DFT results

r²SCAN gives ordered CaMg$_{0.5}$Zn$_{1.5}$Ge$_2$ [No. 115] an interband ε$_2$ averaged over 800–2500 nm of 11.

r²SCAN predicts that Hf3 Ru4 Sc1 [No. 47] has an interband ε$_2$ averaged over 800–2500 nm of 13.

r²SCAN predicts that Au1 Nb1 Rh2 [No. 123] has an interband ε$_2$ averaged over 800–2500 nm of 37.

r2SCAN+rVV10 predicts that Ag3 Cl6 I2 Ir1 [No. 12] has an interband ε$_2$ averaged over 800–2500 nm of 4.2.

r²SCAN predicts that PdCu3 [I4/mmm] has an interband ε$_2$ averaged over 800–2500 nm of 14.

r²SCAN predicts that Fe1 Mn3 V4 [No. 47] has an interband ε$_2$ averaged over 800–2500 nm of 26.

r²SCAN predicts that MgTa2Ru3 [P4/mmm] has an interband ε$_2$ averaged over 800–2500 nm of 27.

r²SCAN predicts that Au1 Zn1 Zr4 [No. 123] has an interband ε$_2$ averaged over 800–2500 nm of 37.

r²SCAN gives Sc2MnRh5B2 [P4/mbm] an interband ε$_2$ averaged over 800–2500 nm of 30.

r²SCAN predicts that Ir1 V1 [No. 65] has an interband ε$_2$ averaged over 800–2500 nm of 51.

r²SCAN predicts that ScHfIr6 [P4/mmm] has an interband ε$_2$ averaged over 800–2500 nm of 46.

r²SCAN gives O1 Sn3 Zr5 [No. 193] an interband ε$_2$ averaged over 800–2500 nm of 25.

r²SCAN gives Bi2 Pd8 Sn1 [No. 12] an interband ε$_2$ averaged over 800–2500 nm of 40.

r²SCAN predicts that MgSc6S8 [Fm-3m] has an interband ε$_2$ averaged over 800–2500 nm of 2.4.

r²SCAN gives Ge1 La1 Sn1 [No. 63] an interband ε$_2$ averaged over 800–2500 nm of 27.

r²SCAN gives Co2 La6 Ru1 [No. 12] an interband ε$_2$ averaged over 800–2500 nm of 38.